Calculated properties

In-Ga-Zn oxide (amorphous, 5:1:6 metal atomic ratio), Zn atom (bonded to 4 O; 3.00 Å from the defect) at an O vacancy (charge 0; the missing O was bonded to 1 In and 3 Zn; nearest metals In at 1.5 Å, Zn at 1.8 Å, Zn at 1.9 Å, Zn at 2.6 Å and Zn at 3.0 Å)
functional: HSE06 on r2SCAN geometries
remark: such values missed their lab check; a learned potential made the glass
⁶⁷Zn NMR quadrupolar coupling parameter C_Q: 14.1 MHz

low-density amorphous InGaZnO4 (5.24 g/cm³), Zn atom (bonded to 4 O; 2.76 Å from the defect) at an O vacancy (charge +2; the missing O was bonded to 3 In and 1 Zn; nearest metals In at 2.4 Å, In at 2.6 Å, Zn at 2.8 Å, In at 3.2 Å and Zn at 3.3 Å)
functional: HSE06 on r2SCAN geometries
remark: such values missed their lab check; a learned potential made the glass; includes a lasting rearrangement of the glass
⁶⁷Zn NMR quadrupolar coupling parameter C_Q: 27.5 MHz

In-Ga-Zn oxide (amorphous, 1:1:2 metal atomic ratio), Zn atom (bonded to 4 O; 3.38 Å from the defect) at an O vacancy holding two H (charge 0; as two H on metals; the missing O was bonded to 1 In, 1 Ga and 2 Zn; nearest metals In at 1.9 Å, Zn at 2.4 Å, Zn at 2.4 Å, Ga at 2.7 Å and Zn at 3.4 Å)
functional: HSE06 on r2SCAN geometries
remark: such values missed their lab check; a learned potential made the glass; includes a lasting rearrangement of the glass
⁶⁷Zn NMR quadrupolar coupling parameter C_Q: 33.8 MHz

amorphous In-Ga-Zn oxide (In:Ga:Zn = 1:1:4), Zn atom (bonded to 4 O; 3.69 Å from the defect) at interstitial H (charge +1; as a hydroxyl; nearest metals Zn at 2.3 Å, Zn at 2.4 Å, Zn at 2.4 Å, Zn at 2.6 Å and Zn at 2.7 Å)
functional: LAK on r2SCAN geometries
remark: such values missed their lab check; a learned potential made the glass; includes a lasting rearrangement of the glass
⁶⁷Zn NMR quadrupolar coupling parameter C_Q: -32.3 MHz